Q: What does DFT-r2SCAN give for Ir on Ba's site in rhombohedral BaTiO3 [R3m]?
A: The distance from the Ir atom to its nearest neighbour, O (charge +5) is 1.71 Å, the displacement of the Ir atom from the lattice site (charge +5) is 0.97 Å, the distance from the Ir atom to its nearest neighbour, O (charge +4) is 1.75 Å, the displacement of the Ir atom from the lattice site (charge +4) is 0.95 Å, the distance from the Ir atom to its nearest neighbour, O (charge +3) is 1.94 Å and the displacement of the Ir atom from the lattice site (charge +3) is 1.10 Å.